First-principles data

| Compound | Space group | System | Method | Remark | Highest-frequency Γ mode without LO–TO splitting [cm-1] |
|---|---|---|---|---|---|
| AlB2N3 | I-4m2 | +1% biaxial strain in the (001) plane | PBEsol | without LO-TO splitting | 1089 |